First-principles data

At the G0W0@ωB97X-D3(BJ)//ωB97X-D3(BJ) level, gaseous Zn(NEtMe)2 (name: bis(ethylmethylamido)zinc) (remark: not checked against measurements) shows a binding energy of the occupied level numbered 2 from the HOMO, degenerate sets counted once of 10.9 eV, a binding energy of the occupied level numbered 3 from the HOMO, degenerate sets counted once of 11.5 eV, a binding energy of the occupied level numbered 4 from the HOMO, degenerate sets counted once of 12.4 eV, a binding energy of the occupied level numbered 5 from the HOMO, degenerate sets counted once of 12.5 eV, a binding energy of the occupied level numbered 6 from the HOMO, degenerate sets counted once of 13.2 eV and a binding energy of the occupied level numbered 7 from the HOMO, degenerate sets counted once of 13.3 eV.